Calculations on Co3AsO8 (R-3m) (at 20 GPa) with r²SCAN-L yield a magnetic moment of 0.17 Bohr magnetons per atom.
Calculations on tetragonal RhK2CsO2 (I4/mmm) (ε_biax = +3% in the (001) plane) with PBEsol+SOC yield a magnetic moment of 0.33 Bohr magnetons per atom.
With DFT (PBEsol), we obtain for monoclinic ZrTaCr2C4 (P2/m) (at the lattice parameters of Cr2TaNbC4) a magnetic moment of 0.30 Bohr magnetons per atom.
With TM, we obtain for tetragonal NiPtFe2N (P4/mmm) (under an applied pressure of 10 GPa) a magnetic moment of 1.25 Bohr magnetons per atom.
Calculations on Mg3HfTi2Cu6 (Cmmm) with DFT (PBEsol) yield a magnetic moment of 0.09 Bohr magnetons per atom.
With rev-vdW-DF2, we obtain for MnRh3Ga2 (P-3m1) (spins up-up-down-down) a magnetic moment of 0.00 Bohr magnetons per atom.
With HSE06 hybrid DFT, we obtain for monoclinic RuLu2LiO6 (C2/m) a magnetic moment of 0.30 Bohr magnetons per atom.
Calculations on BaCu3O4 (Cmmm) (+2.25% uniaxial strain along [001], other dimensions held) with HSE06 hybrid DFT (remark: doubtful) yield a magnetic moment of 0.12 Bohr magnetons per atom.